First-principles data

DFT-r2SCAN gives monoclinic In₃AlSbAs₃ [Cm, no. 8] an average distance from the Sb site to its 4 nearest neighbors of 2.758 Å.
PET-OMAD-S (machine-learned potential) gives monoclinic K₂CdBrCl₃ [Cm, no. 8] a bulk modulus B of 17 GPa.
MACE-MPA-0 (machine-learned potential) gives Mg2SeTe [P4/mmm] a bulk modulus B of 51 GPa.
DFT (LDA) gives hexagonal YAgSi [P6₃mc, no. 186] a V/N of 19 Å^3/atom.
DFT-HSE06 predicts that orthorhombic PdCu₅ [Cmmm, no. 65] has a theoretical energy band gap of 0.0 eV.
DFT-r2SCAN predicts that rhombohedral Ti₂InS [R3m, no. 160] has a phonon-induced electrical resistivity parallel to the basal plane at room temperature of 32.28 micro-ohm cm, a phonon-limited electrical resistivity ρ_c at room temperature of 104.8 micro-ohm cm, an e-ph coupling constant of 0.348 and a 300 K electron mean free path of 3.881 nm.
DFT-HSE06 predicts that tetragonal Zn₂SSe [P-4m2, no. 115] (+2.4% biaxial strain in the (001) plane) has a theoretical E_g^dir of 2.692 eV.
DFT-PBEsol gives MgLu2RhO6 [R-3] a magnetic moment per atom of 0.1 μ_B/atom.
rVV10 predicts that monoclinic ZrTiVS₆ [Cm, no. 8] (on the lattice of ZrTiSnS6) has a magnetic moment per atom of 0.1 μ_B/atom.
DFT-HSE06 gives tetragonal CsRb₃S₂ [P-4m2, no. 115] a V/N of 41 Å^3/atom.
DFT-r2SCAN predicts that orthorhombic NbRuIrCo [Pmmm, no. 47] (+1.6% biaxial strain in the (001) plane, other dimensions held) (remark: without LO-TO splitting) has an ω_max(Γ) of 188 cm⁻¹.
DFT-r2SCAN predicts that trigonal LaScPt₂Ge₂ [P-3m1, no. 164] has a N(E) within ~0.2 eV of E_F of 0.325 states/eV per atom, an intraband plasma frequency ω_p (isotropic average) of 4.115 eV, an ab-plane unscreened plasma frequency of 4.268 eV, a Drude plasma frequency for light polarized along c of 3.793 eV, a product of resistivity and electron mean free path, averaged over directions of 19.45 10⁻¹⁶ Ω m² and a basal-plane ρλ of 19.36 10⁻¹⁶ Ω m².